Computed values

[DFT (PBEsol)] V4AuAlB2 in Amm2: density of states within about 0.4 eV of the Fermi level = 0.565 states/eV per atom
[r2SCAN meta-GGA] FePt4Ni4 in I4/mmm, neutral Fe-on-Ni antisite defect (Fe(Ni)), supercell of 27 atoms: density of states within about 0.4 eV of the Fermi level = 0.667 states/eV per atom, spin polarisation near the Fermi level = -50.04 %, net spin moment of the cell = 26.35 μB, largest spin moment on one atom = 3.362 μB
[TASK] C11b Cr2Al in I4/mmm, Be substituting for Cr, 1 in 18: density of states within about 0.4 eV of the Fermi level = 0.658 states/eV per atom
[r2SCAN-L] VF3 in Pm-3m, neutral vacant vanadium site (Va(V)), supercell of 32 atoms: density of states within about 0.4 eV of the Fermi level = 0.366 states/eV per atom, spin polarisation near the Fermi level = 99.97 %, net spin moment of the cell = 11 μB, largest spin moment on one atom = 1.944 μB
[r2SCAN meta-GGA] Sn2AsTe in R3m, Al dopant on an As site (Al(As)), substituted fraction x = 1/7: density of states within about 0.4 eV of the Fermi level = 0.398 states/eV per atom
[SOGGA] PuNi5 in P6/mmm: density of states within about 0.4 eV of the Fermi level = 1.908 states/eV per atom, spin polarisation near the Fermi level = 71.12 %, largest spin moment on one atom = 4.772 μB
[r2SCAN meta-GGA] FeIr3 in Pm-3m, Mo dopant on a Fe site (Mo(Fe)), 11.1% Mo-doped: density of states within about 0.4 eV of the Fermi level = 0.820 states/eV per atom, spin polarisation near the Fermi level = 20.60 %, net spin moment of the cell = 30.53 μB, largest spin moment on one atom = 3.291 μB
[r2SCAN meta-GGA] RuCo2Cu in R3m, Mn substituting for Co (site 4 of 4), 6.25% Mn: density of states within about 0.4 eV of the Fermi level = 0.893 states/eV per atom, spin polarisation near the Fermi level = -20.84 %, net spin moment of the cell = 35.15 μB, largest spin moment on one atom = 3.655 μB
[DFT-LDA] Sr2AuAl in R3m: density of states within about 0.4 eV of the Fermi level = 0.765 states/eV per atom
[HSE12s] Ta2Sn3S2Se8 in P3m1, neutral vacant Se site (Vac(Se)) (site 6 of 8), supercell of 45 atoms: density of states within about 0.4 eV of the Fermi level = 0.270 states/eV per atom
[DFT (PBEsol)] MgMoPd6 in P4/mmm, Cu substituting for Pd (next to 4 Mo and 8 Pd), 1 in 24: density of states within about 0.4 eV of the Fermi level = 0.580 states/eV per atom, spin polarisation near the Fermi level = 3.62 %, net spin moment of the cell = 0.548 μB, largest spin moment on one atom = 0.109 μB
[DFT (PBEsol)] L12 NbRu3 in Pm-3m, Zr substituting for Ru, 1 in 24: density of states within about 0.4 eV of the Fermi level = 1.080 states/eV per atom
[HSE06 hybrid DFT] Mg2Ir2Si in C2/m: density of states within about 0.4 eV of the Fermi level = 0.293 states/eV per atom
[rMS-RPBEl] WRhPt14 in P4/mmm, neutral vacant Pt site (Vac(Pt)) (site 1 of 5), supercell of 32 atoms: density of states within about 0.4 eV of the Fermi level = 1.228 states/eV per atom
[r2SCAN meta-GGA] PtAgBi2O6 in R3, N dopant on an O site (N(O)) (4-fold site), substituted fraction x = 1/18 (remark: doubtful: the average over energy may be far from the value at the Fermi level itself, and can even change the other way): density of states within about 0.4 eV of the Fermi level = 0.226 states/eV per atom
[vdW-DF-cx] L10 NiPt in P4/mmm, Cd substituting for Pt, 6.25% Cd: density of states within about 0.4 eV of the Fermi level = 1.542 states/eV per atom